Calculated properties

| crystal | space group | case | method | remark | result |
|---|---|---|---|---|---|
| strontium zirconium oxide SrZr3O6 | P4/mmm, #123 | - | PBEsol+U | - | near-Fermi-level density of states (DOS, window half-width ≈ 0.2 eV) 0.540 states/eV per atom |
| CuPd5P2As2 | Fmm2 | - | PBEsol | - | near-Fermi-level density of states (DOS, window half-width ≈ 0.2 eV) 0.606 states/eV per atom |
| Li-In compound Li3In | Fm-3m, #225 | constrained to the Li3Hg lattice | PBEsol | - | near-Fermi-level density of states (DOS, window half-width ≈ 0.2 eV) 0.381 states/eV per atom; mean carrier speed at the Fermi energy 8.682 10⁵ m/s; Voigt–Reuss–Hill shear modulus 17.77 GPa; Hill-averaged Young's modulus 45.19 GPa; C11 42.87 GPa; C12 28.05 GPa |
| Ru-Ir compound RuIr | R-3m, #166 | sheared by +1.2% between the [0001] and [1-100] axes | vdW-DF | - | near-Fermi-level density of states (DOS, window half-width ≈ 0.2 eV) 1.020 states/eV per atom; mean carrier speed at the Fermi energy 6.482 10⁵ m/s; strain energy 1.188 meV per atom; shear stress 2.130 GPa |
| gallium(III) antimonide (GaSb) | I-4m2, #119 | pressurized to 0.5 GPa | LAK | - | near-Fermi-level density of states (DOS, window half-width ≈ 0.2 eV) 0.343 states/eV per atom; mean carrier speed at the Fermi energy 13.17 10⁵ m/s |
| tungsten nitride W4N3 | I4/mmm, #139 | - | LAK | - | near-Fermi-level density of states (DOS, window half-width ≈ 0.2 eV) 0.657 states/eV per atom |
| ordered Ge0.2Si0.8C | R3m, #160 | - | LDA | - | near-Fermi-level density of states (DOS, window half-width ≈ 0.2 eV) 0.162 states/eV per atom |
| CrHI | P63/mmc | - | PBE | - | near-Fermi-level density of states (DOS, window half-width ≈ 0.2 eV) 0.262 states/eV per atom; spin polarization P close to the Fermi level 100 %; maximum atom-resolved spin moment 3.414 μB |
| BiFeO3 | R3m | at 2.5 GPa | PBE | - | near-Fermi-level density of states (DOS, window half-width ≈ 0.2 eV) 0.588 states/eV per atom; spin polarization P close to the Fermi level -64.68 % |
| Nb-Ni compound NbNi3 | I4/mmm, #139 | pressurized to 6 GPa | BLYP | - | near-Fermi-level density of states (DOS, window half-width ≈ 0.2 eV) 0.412 states/eV per atom; mean carrier speed at the Fermi energy 4.139 10⁵ m/s |
| ordered CdS0.5Se0.5 | R-3m, #166 | - | PW91 | doubtful | near-Fermi-level density of states (DOS, window half-width ≈ 0.2 eV) 0.102 states/eV per atom |
| IrPdNi2Si4 | Pm | - | TPSS | - | near-Fermi-level density of states (DOS, window half-width ≈ 0.2 eV) 0.240 states/eV per atom |